DFT results

With r2SCAN meta-GGA, we obtain for a Ga atom (neighbours O at 1.95, 1.97, 2.02, 2.04 and 2.10 Å; H at 1.66 Å; nearest metal Zn at 2.74 Å; 1.66 Å from the defect) at interstitial H (charge -1; as H on metal; nearest metals Ga at 1.7 Å, Zn at 1.8 Å, Ga at 2.8 Å, Ga at 3.0 Å and Ga at 3.1 Å) in a-In–Ga–Zn–O with cation ratio In:Ga:Zn = 1:4:1 (remark: not checked against measurements; a learned potential made the glass; usually not the lowest form at this charge; without the cell's charged background, about 0.2 eV higher per unit of positive charge; with the core hole its sign may differ) an initial-state Ga 1s binding-energy shift (relative to its element's mean in the defect-free film) of -0.34 eV and an initial-state Ga 1s binding-energy shift (relative to the same atom without the defect) of -0.37 eV. Calculations on a Ga atom (bonded to 4 O; 2.36 Å from the defect) at interstitial H (charge -1; as a hydroxyl; nearest metals Ga at 2.4 Å, Ga at 2.6 Å, Ga at 2.7 Å, Ga at 2.7 Å and Ga at 2.8 Å) in amorphous In-Ga oxide (In:Ga = 1:5) with r2SCAN meta-GGA (remark: not checked against measurements; a learned potential made the glass; metals trap two of the electrons, and in HSE06 such forms are almost never as stable as charge +1; without the cell's charged background, about 0.2 eV higher per unit of positive charge; with the core hole its sign may differ) yield an initial-state Ga 1s binding-energy shift (relative to its element's mean in the defect-free film) of 0.25 eV and an initial-state Ga 1s binding-energy shift (relative to the same atom without the defect) of -0.25 eV. Calculations on a Ga atom (bonded to 5 O; 3.43 Å from the defect) at interstitial H (charge +1; as a hydroxyl; nearest metals Ga at 2.3 Å, Ga at 2.8 Å, Ga at 2.9 Å, Zn at 2.9 Å and Ga at 3.1 Å) in amorphous Ga-Zn-O with Ga:Zn = 5:1 with r2SCAN meta-GGA (remark: not checked against measurements; a learned potential made the glass; without the cell's charged background, about 0.2 eV higher per unit of positive charge; with the core hole its sign may differ) yield an initial-state Ga 1s binding-energy shift (relative to its element's mean in the defect-free film) of 0.46 eV and an initial-state Ga 1s binding-energy shift (relative to the same atom without the defect) of 0.03 eV. With r2SCAN meta-GGA, we obtain for a Ga atom (neighbours O at 1.86, 1.90 and 1.90 Å; H at 1.55 Å; nearest metal Ga at 2.77 Å; 1.55 Å from the defect) at interstitial H (charge -1; as H on metal; nearest metals Ga at 1.5 Å, Zn at 2.4 Å, Ga at 2.5 Å, Ga at 2.9 Å and Ga at 3.3 Å) in amorphous Ga-Zn-O with Ga:Zn = 2:1 (remark: not checked against measurements; a learned potential made the glass; usually not the lowest form at this charge; without the cell's charged background, about 0.2 eV higher per unit of positive charge; with the core hole its sign may differ) an initial-state Ga 1s binding-energy shift (relative to its element's mean in the defect-free film) of 0.12 eV and an initial-state Ga 1s binding-energy shift (relative to the same atom without the defect) of 0.22 eV.